First-principles data

At the DFT-HSE06 level, rhombohedral ordered RuSi0.125Ge0.875 (space group R3, no. 146) shows an average volume per atom of 13.9 Å3/atom.

According to DFT-r2SCAN, monoclinic La8P4SeS2 (space group C2/m, no. 12) has an average volume per atom of 28.8 Å3/atom.

According to GFN1-xTB (tight binding), monoclinic ordered Ga0.75Al0.25P0.75As0.25 (space group Pm, no. 6) has an average volume per atom of 22.4 Å3/atom.

According to DFT-PBEsol, tetragonal GaAl2Ni9 (space group P4/mmm, no. 123) has an average volume per atom of 10.9 Å3/atom.

At the PET-OMat-S (machine-learned potential) level, Ti2Ni3Si4 (space group P-3m1) shows an average volume per atom of 14.3 Å3/atom.

At the DFT-r2SCAN level, CoPd2NiGe8 (space group C2) shows an average volume per atom of 15.9 Å3/atom.

At the MACE-MPA-0 (machine-learned potential) level, tetragonal Sc4AsSe4 (space group I4/m, no. 87) shows an average volume per atom of 22.5 Å3/atom.

At the DFT-r2SCAN level, monoclinic Al8Pt2Rh3Co (space group Cm, no. 8) shows an average volume per atom of 14.5 Å3/atom.

At the DFT-r2SCAN level, orthorhombic NiCoRu2 (space group Pmmm, no. 47) (remark: doubtful) shows an average volume per atom of 12.1 Å3/atom.

At the MACE-MPA-0 (machine-learned potential) level, ScPtGaAl (space group Cmc21) shows an average volume per atom of 17.2 Å3/atom.

At the rev-vdW-DF2 level, monoclinic In2Se3S2 (space group Cm, no. 8) shows an average volume per atom of 25.9 Å3/atom.

At the DFT-HSE06 level, trigonal CuLaMgP2 (space group P3m1, no. 156) shows an average volume per atom of 20.6 Å3/atom.

According to DFT-r2SCAN, tetragonal Al3Fe4Ta (space group P4/mmm, no. 123) has an average volume per atom of 12.7 Å3/atom.

At the r²SCAN+rVV10+SOC level, orthorhombic ordered PbSnSe0.5STe0.5 (space group Amm2, no. 38) shows an average volume per atom of 27.3 Å3/atom.

At the vdW-DF2 level, tetragonal BiCaBa (space group P4/nmm, no. 129) shows an average volume per atom of 42.1 Å3/atom.

At the DFT-r2SCAN level, trigonal Co2Cu9Sb (space group P-3m1, no. 164) (remark: not the ground state) shows an average volume per atom of 12.5 Å3/atom.

At the PET-OMat-S (machine-learned potential) level, orthorhombic SnTiS3Se (space group Imm2, no. 44) shows an average volume per atom of 23.4 Å3/atom.

At the r²SCAN+rVV10 level, Ti4PbSiN2 (space group P2/m) shows an average volume per atom of 13.8 Å3/atom.

According to DFT-PBEsol, tetragonal Pd2TbGe2 (space group I4/mmm, no. 139) has an average volume per atom of 17.9 Å3/atom.

According to DFT-PBEsol, orthorhombic ordered CsZn3.5Cd0.5PAs2 (space group Fmm2, no. 42) has an average volume per atom of 22.4 Å3/atom.

According to mBEEF, tetragonal In4CuAu (space group P4/mmm, no. 123) has an average volume per atom of 22.0 Å3/atom.

At the r²SCAN+D3(BJ) level, rhombohedral VZr2Se6 (space group R-3, no. 148) shows an average volume per atom of 23.8 Å3/atom.

At the mBEEF level, cubic GaAlTi6C (space group F-43m, no. 216) shows an average volume per atom of 15.2 Å3/atom.

At the DFT-r2SCAN level, Sr2AsCl (space group R-3m) shows an average volume per atom of 31.3 Å3/atom.

At the optPBE-vdW level, cubic AlFe2Cr (space group F-43m, no. 216) (remark: doubtful) shows an average volume per atom of 12.1 Å3/atom.

At the DFT-PBEsol level, tetragonal Ni8PtPdCo4Mn2 (space group I-42m, no. 121) shows an average volume per atom of 11.2 Å3/atom.

At the DFT-r2SCAN level, tetragonal InCu (space group I4/m, no. 87) shows an average volume per atom of 19.1 Å3/atom.

According to DFT-HSE06, rhombohedral La3SO3 (space group R-3, no. 148) has an average volume per atom of 20.9 Å3/atom.

At the rev-vdW-DF2 level, monoclinic HfSSe (space group Cm, no. 8) shows an average volume per atom of 23.5 Å3/atom.

At the SevenNet-l3i5 (machine-learned potential) level, monoclinic Ni3Te2Se4 (space group C2/m, no. 12) shows an average volume per atom of 19.5 Å3/atom.

At the PET-OMat-S (machine-learned potential) level, cubic FeCrTa2 (space group Pm-3m, no. 221) shows an average volume per atom of 14.5 Å3/atom.

According to DFT-r2SCAN, rhombohedral Sn3Ge2C3 (space group R3m, no. 160) has an average volume per atom of 17.7 Å3/atom.